## NbOTe (space group Pmn21), at 20 GPa
PBEsol results
lattice parameter a: 3.413 Å
unit-cell edge length b: 5.060 Å
cell length c: 5.388 Å
crystal density: 8.441 g cm⁻³
average nearest-neighbor distance ⟨dNN⟩: 2.221 Å
min. O–1NN distance: 1.986 Å

## ordered PbS0.25Se0.75 (space group Pm), under 2 GPa pressure
rev-vdW-DF2 results
lattice parameter a: 4.230 Å
unit-cell edge length b: 4.353 Å
cell length c: 11.77 Å
crystal density: 8.415 g cm⁻³
average nearest-neighbor distance ⟨dNN⟩: 2.835 Å
average distance from the Pb site to its 3 nearest neighbors: 2.909 Å

## Fe2OS (space group C2/m)
PBEsol results
lattice parameter a: 6.017 Å
unit-cell edge length b: 2.993 Å
cell length c: 5.310 Å
crystal density: 5.819 g cm⁻³
average nearest-neighbor distance ⟨dNN⟩: 2.168 Å
lattice angle β of the conventional cell: 107.6 deg

## GaInO3 (space group C2/m), under 4 GPa pressure
PBEsol results
lattice parameter a: 11.12 Å
unit-cell edge length b: 3.123 Å
cell length c: 6.682 Å
crystal density: 6.843 g cm⁻³
average nearest-neighbor distance ⟨dNN⟩: 1.961 Å
min. In–1NN distance: 2.053 Å

## Cu2InGaSe4 (space group I-4)
PBE results
lattice parameter a: 5.775 Å
cell length c: 11.56 Å
crystal density: 5.404 g cm⁻³
average nearest-neighbor distance ⟨dNN⟩: 2.471 Å
min. Se–1NN distance: 2.438 Å
distance from selenium to the furthest atom in its first coordination sphere: 2.641 Å

## Al3B5As8 (space group Pm)
PBEsol results
lattice parameter a: 6.201 Å
unit-cell edge length b: 3.293 Å
cell length c: 12.80 Å
crystal density: 4.685 g cm⁻³
average nearest-neighbor distance ⟨dNN⟩: 2.078 Å
lattice angle β of the conventional cell: 95.50 deg

## GaNbS4 (space group P2/m)
PBE+D3(BJ) results
lattice parameter a: 5.526 Å
unit-cell edge length b: 3.415 Å
cell length c: 6.187 Å
crystal density: 4.141 g cm⁻³
average nearest-neighbor distance ⟨dNN⟩: 2.413 Å
lattice angle β of the conventional cell: 92.44 deg

## ordered Sn0.3Ge0.4Si0.3 (space group Cm)
PBEsol results
lattice parameter a: 21.40 Å
unit-cell edge length b: 4.147 Å
cell length c: 5.856 Å
crystal density: 4.857 g cm⁻³
average nearest-neighbor distance ⟨dNN⟩: 2.460 Å
lattice angle β of the conventional cell: 105.9 deg

## ZrWO2 (space group P-6)
PBE results
lattice parameter a: 4.950 Å
cell length c: 6.846 Å
crystal density: 10.53 g cm⁻³
average nearest-neighbor distance ⟨dNN⟩: 2.163 Å
min. W–1NN distance: 2.230 Å
distance from tungsten to the furthest atom in its first coordination sphere: 2.288 Å

## Cs2ZnS2 (space group Ibam)
LDA results
lattice parameter a: 6.993 Å
unit-cell edge length b: 13.52 Å
cell length c: 6.221 Å
crystal density: 4.465 g cm⁻³
average nearest-neighbor distance ⟨dNN⟩: 2.761 Å
min. Cs–1NN distance: 3.387 Å

## V3Ni5C2 (space group P4/mbm)
PBE results
lattice parameter a: 8.234 Å
cell length c: 3.030 Å

## InSc3O6 (space group Cm), +2.4% (010) biaxial strain
PBE results
lattice parameter a: 12.29 Å
unit-cell edge length b: 3.164 Å
cell length c: 7.007 Å
crystal density: 4.397 g cm⁻³
average nearest-neighbor distance ⟨dNN⟩: 2.077 Å
min. O–1NN distance: 2.021 Å

## ordered In0.5Al0.5Sb (space group P3m1), uniaxial strain ε = -1% along [11-20]
r2SCAN results
lattice parameter a: 4.487 Å
cell length c: 7.413 Å
crystal density: 4.984 g cm⁻³
average nearest-neighbor distance ⟨dNN⟩: 2.715 Å
min. In–1NN distance: 2.788 Å
distance from indium to the furthest atom in its first coordination sphere: 2.838 Å

## GaSn11 (space group Cm)
PBEsol results
lattice parameter a: 18.19 Å
unit-cell edge length b: 5.605 Å
cell length c: 6.238 Å
crystal density: 7.287 g cm⁻³
average nearest-neighbor distance ⟨dNN⟩: 2.977 Å
lattice angle β of the conventional cell: 99.65 deg

## Co3NiSi8 (space group Pm-3m), under 4 GPa pressure
PBEsol results
lattice parameter a: 5.300 Å
crystal density: 5.132 g cm⁻³
average nearest-neighbor distance ⟨dNN⟩: 2.291 Å
min. Ni–1NN distance: 2.311 Å
distance from nickel to the furthest atom in its first coordination sphere: 2.311 Å
volume strain εV: -2.002 %

## Sr2CeSnO6 (space group P4/mmm), at 3 GPa
PBEsol results
lattice parameter a: 5.920 Å
cell length c: 4.217 Å
crystal density: 5.956 g cm⁻³
average nearest-neighbor distance ⟨dNN⟩: 2.231 Å
min. Sn–1NN distance: 2.013 Å
distance from tin to the furthest atom in its first coordination sphere: 2.109 Å